Computed values

Crystal  Space group  Method  Result
ordered Cd0.2Zn0.8Se  P3m1, No. 156  r2SCAN  number of 4d electrons per cadmium atom in filled states 10; occupied Cd 4d band center relative to the valence band maximum -8.15 eV; number of 3d electrons per zinc atom in filled states 10; occupied Zn 3d band center relative to the valence band maximum -6.67 eV; number of 4p electrons per selenium atom in filled states 5.2; occupied Se 4p band center relative to the valence band maximum -2.63 eV
scandium manganese germanide (Sc2MnGe2)  P4/mbm, No. 127  r2SCAN  number of 3d electrons per scandium atom in filled states 1.9; occupied Sc 3d band center relative to the Fermi level -1.92 eV; number of 3d electrons per manganese atom in filled states 5.5; occupied Mn 3d band center relative to the Fermi level -3.02 eV; number of 4s electrons per germanium atom in filled states 1.4; occupied Ge 4s band center relative to the Fermi level -9.07 eV
intermetallic Lu5Pb3  P63/mcm, No. 193  r2SCAN  number of 6p electrons per lead atom in filled states 3.1; occupied Pb 6p band center relative to the Fermi level -2.53 eV
Nb3RuB7  Cmcm  r2SCAN  number of 4d electrons per niobium atom in filled states 4.1; occupied Nb 4d band center relative to the Fermi level -4.13 eV; number of 4d electrons per ruthenium atom in filled states 7.0; occupied Ru 4d band center relative to the Fermi level -4.27 eV; number of 2p electrons per boron atom in filled states 2.5; occupied B 2p band center relative to the Fermi level -6.05 eV